First-principles data

When the etch step (*O)3Si(CF3) + H2O(g) → (*O)2Si(CF3)(OH) + *OH (H2O breaking the Si-O back bond) on α-cristobalite SiO2(101) with 4.9 single silanols per nm² (1.63 nm² cell) is calculated with transition-state theory on r²SCAN+rVV10 (remark: this method missed its lab check on barriers; a higher saddle may lie on the way), the log10 of the rate of passage through the TS in s⁻¹ per free site from the gas-phase reactant at 1 Torr and 25 °C is -11.5, the log10 of the rate of passage through the TS in s⁻¹ per free site from the gas-phase reactant at 1 Torr and 250 °C is -5.8, the log10 of the rate of passage through the TS in s⁻¹ per free site from the gas-phase reactant at 1 Torr and 600 °C is -2.7, the log10 of the rate constant in s⁻¹ for passage from the adsorbed state through the TS at 25 °C is -9.7, the log10 of the rate constant in s⁻¹ for passage from the adsorbed state through the TS at 250 °C is -0.3 and the log10 of the rate constant in s⁻¹ for passage from the adsorbed state through the TS at 600 °C is 4.7.
We ran transition-state theory on RPBE//r²SCAN+rVV10 on the etch step (*Si)2(*SiH)SiF + HF(g) → (*Si)2SiF2 + *SiH2 (HF breaking the Si-Si dimer bond; biaxially strained by +2%) on silicon (100) surface in the 2×1 reconstruction with one hydrogen atom at each end of every dimer (1.23 nm² slab model) (remark: r2SCAN+rVV10 missed its lab check on barriers) and found that its log10 of the rate of passage through the TS in s⁻¹ per free site from the gas-phase reactant at 1 Torr and 25 °C is -19.5, its log10 of the rate of passage through the TS in s⁻¹ per free site from the gas-phase reactant at 1 Torr and 250 °C is -9.8 and its log10 of the rate of passage through the TS in s⁻¹ per free site from the gas-phase reactant at 1 Torr and 600 °C is -4.5.